{"formula": "rhombohedral Sc3NaSe4", "sg": "R-3m", "xc": "r²SCAN+rVV10", "E_f [eV/atom]": -1.84}
{"formula": "Nb2FeB2", "sg": "P4/mbm", "xc": "r2SCAN meta-GGA", "E_f [eV/atom]": -0.67}
{"formula": "monoclinic NbGaO4", "sg": "C2/m", "xc": "r2SCAN meta-GGA", "E_f [eV/atom]": -2.56}
{"formula": "monoclinic W3La2O12", "sg": "C2/c", "experimental value": "formation enthalpy -4540 kJ/mol", "xc": "r2SCAN meta-GGA", "E_f [eV/atom]": -2.87}
{"formula": "monoclinic In2MgCu2S5", "sg": "Cm", "xc": "HSE06 hybrid DFT", "E_f [eV/atom]": -0.81}
{"formula": "orthorhombic MoThSi2", "sg": "Pnma", "xc": "r²SCAN+rVV10", "E_f [eV/atom]": -0.61}
{"formula": "InIrO4", "sg": "Cmmm", "xc": "r2SCAN meta-GGA", "E_f [eV/atom]": -1.22}
{"formula": "CdP4", "sg": "P21/c", "xc": "r2SCAN meta-GGA", "E_f [eV/atom]": -0.14}
{"formula": "monoclinic InSbTe4", "sg": "C2/m", "xc": "optB86b-vdW", "E_f [eV/atom]": -0.10}
{"formula": "AgAlSnTe4", "sg": "I-4", "xc": "HSE06+D3", "E_f [eV/atom]": -0.29}
{"formula": "orthorhombic Hg3Pd13", "sg": "Amm2", "xc": "r2SCAN meta-GGA", "E_f [eV/atom]": -0.10}
{"formula": "monoclinic Ga3MgEu2", "sg": "Cm", "xc": "r2SCAN meta-GGA", "E_f [eV/atom]": -0.51}
{"formula": "orthorhombic RhLiNa2H4", "sg": "Cmcm", "xc": "r2SCAN meta-GGA", "E_f [eV/atom]": -0.37}
{"formula": "orthorhombic Ba4CaCu2O9C", "sg": "Amm2", "xc": "r²SCAN+U+rVV10", "E_f [eV/atom]": -2.38}
{"formula": "cubic Bi12YO20", "sg": "I23", "xc": "r2SCAN meta-GGA", "E_f [eV/atom]": -1.41}
{"formula": "cubic TlLi3", "sg": "Fm-3m", "xc": "r2SCAN meta-GGA", "E_f [eV/atom]": -0.26}